According to HSE06, a C atom (bonded to 1 N at 1.57 Å and 3 Si at 1.90 to 1.94 Å; bonded to the added N; 1.4 Å into the 4H-SiC from the interface at the Si face (0001) of 4H-SiC) at a Si dangling bond (backed by three C) with N in place of the Si (charge 0; 1.1 Å into the 4H-SiC from the interface at the Si face (0001) of 4H-SiC) in a stack of SiO₂ on the polar planes of SiC (4H polytype) (remark: one small model of the interface) has a C IAO charge (ground state) of -0.67 e.
At the HSE06 on r2SCAN geometries level, an O atom (bonded to 2 Ga and 1 Zn at 1.84 to 2.07 Å) in amorphous Ga-Zn oxide (Ga:Zn = 1:1) (defect-free, quenched sample 4) (remark: such values missed their lab check; a learned potential made the glass) shows a C_Q(¹⁷O) of 5.96 MHz.
According to r2SCAN, a Zn atom (bonded to 4 O; 3.72 Å from the defect) at interstitial H (charge -1; as a hydroxyl; nearest metals Zn at 2.3 Å, Ga at 2.6 Å, In at 2.7 Å, In at 2.7 Å and In at 2.8 Å) in amorphous In-Ga-Zn oxide (In:Ga:Zn = 1:2:1) (remark: not checked against measurements; a learned potential made the glass; metals trap two of the electrons, and in HSE06 such forms are almost never as stable as charge +1; includes a lasting rearrangement of the glass; without the cell's charged background, about 0.2 eV higher per unit of positive charge; with the core hole its sign may differ) has an initial-state zinc 1s core-electron binding energy minus its mean value in the film without defects of 0.46 eV and an initial-state ΔBE(Zn 1s) vs. the same atom without the defect of 0.04 eV.
At the PBEsol level, cubic vanadium carbide (VC) (space group Fm3̄m, #225) (under [100] uniaxial tensile stress) (remark: not checked against measurements; in r2SCAN an instability sets in before the peak) shows a critical engineering strain εc at peak tensile stress of 17.5 %.
According to RPBE on r2SCAN geometries, Au impurity in trigonal diniobium nitride (Nb₂N) (space group P3̄1m, #162) (chemical-potential range limited by precipitation of the pure elements or by vacancies forming spontaneously, without other compounds as competing phases) (remark: the same calculation in r2SCAN missed its lab check) has an equilibrium activation energy Q for diffusion via Nb vacancies in the Nb-rich limit, measured from its lowest-energy site of 5.41 eV and an activation energy for Nb-vacancy-mediated diffusion at equilibrium under N-rich conditions, referenced to the most stable site of 4.19 eV.
At the r2SCAN+rVV10 level, the band of the Ga-H stretch of GaH bonded to three N (2 modes per cell) at the reacting site before the step H* + H* → H2(g) (at two neighbouring top atoms (Ga-H and Ga-H); with H on three top atoms in four) on H-covered Al0.25Ga0.75N(0001) (1.0 nm² surface cell) (remark: not checked against measurements) shows an integrated IR absorption intensity per cell, polarised along the surface normal of 50 km/mol.
According to HSE06, a Ge vacancy near the interface of HfO2 on Ge(001) (7.5 Å into the Ge from interface 1, the upper (001) face of Ge against HfO2, at a site bonded to 4 Ge) (remark: one site in one model; one charge is only metastable; not converged with the cell's size; this method missed its lab check) has a (-2/-3) charge transition level above the Ge VBM of 0.69 eV, an energy from the -2/-3 defect level up to the conduction band minimum of germanium of -0.03 eV, a thermodynamic transition level ε(-2/-3) relative to the valence band maximum of amorphous HfO₂ of 2.49 eV and a separation between the amorphous HfO₂ conduction-band edge and the -2/-3 trap level, EC − Et of 3.07 eV.
According to r2SCAN on HSE06 geometries, Ta on Hf's site next to interstitial N in monoclinic HfO2 (space group P21/c) (charge +1, spin 1/2, about C1 symmetry, nucleus: O with 1 N at 1.34 Å, 1 Ta at 2.03 Å and 2 Hf at 2.53 to 2.73 Å, part of the defect, 1.34 Å from the atom with the most spin) (remark: this charge is never the stable one; in a test radical the isotropic part was over 25% off the all-electron value) has a ¹⁷O isotropic hyperfine coupling constant of -48.1 MHz and a ¹⁷O dipolar hyperfine coupling T (A∥ = a_iso + 2T) of -60.5 MHz.
According to HSE06 + one-dimensional multiphonon theory, interstitial H in theta-Al2O3 (space group C2/m) (net spin 1 μB at charge 0 and 0 μB at charge -1) (remark: one charge is never the lowest (negative U); near or past the s-wave limit, so it only shows fast capture; such values missed their lab check badly, and real capture can be far faster) has a hole-capture cross section of the -1 charge state at room temperature, direct multiphonon process of 1.9e-14 cm², a hole-capture cross section of the -1 charge state at 150 K, direct multiphonon process of 3.3e-14 cm², a hole-capture cross section of the -1 charge state at 450 K, direct multiphonon process of 1.7e-14 cm², a hole capture coefficient Cp at room temperature by direct multiphonon capture, initial charge state -1 of 8.6e-08 cm³/s and an Ea of the hole-capture cross-section σp(T) around 300 K (initial charge state q = -1) of -0.01 eV.
According to r2SCAN, an O atom (bonded to 1 Ga and 2 Zn; 2.74 Å from the defect) at an O vacancy with one H 4.1 Å away (charge -1; as H on metal; the missing O was bonded to 2 Ga and 1 Zn; the metals nearest to the vacant site are Zn at 1.3 Å, Ga at 1.4 Å, Ga at 2.5 Å, Ga at 3.3 Å and Ga at 3.7 Å) in amorphous GaZnO_x (Ga/Zn = 2/1) (remark: such values missed their lab check; a learned potential made the glass; metals trap two of the electrons; includes a lasting rearrangement of the glass) has a C_Q(¹⁷O) of 5.03 MHz and a quadrupolar asymmetry of 0.31.
At the HSE06 on r2SCAN geometries level, an In atom (neighbours O at 2.03, 2.04, 2.05 and 2.10 Å; nearest metal Ga at 3.14 Å; 2.17 Å from the defect) at an O vacancy (charge +2; the missing O was bonded to 3 In; nearest metals In at 2.2 Å, In at 2.3 Å, In at 2.4 Å, Ga at 3.6 Å and Ga at 3.8 Å) in amorphous In-Ga oxide (In:Ga = 3:1) (remark: such values missed their lab check, which had only other elements; a learned potential made the glass; includes a lasting rearrangement of the glass) shows a ¹¹⁵In NMR quadrupolar coupling parameter C_Q of 191 MHz and a quadrupolar asymmetry of 0.82.
According to TASK, interstitial O near the interface of amorphous La2O3 on amorphous SiO2 (4.4 Å into the amorphous La2O3 from interface 1, bonded to 2 La + 1 Si at charge +2, bonded to 2 La + 1 Si at charge -2) (remark: one site in one model; shallow levels aren't counted; includes a wider rearrangement of the stack; the defect moves or rebonds away from this site; its depth differs with its charge) has a stable charge state at the a-La₂O₃ VBM of 2 e and an equilibrium charge state at EF = EC in a-La₂O₃ of -2 e.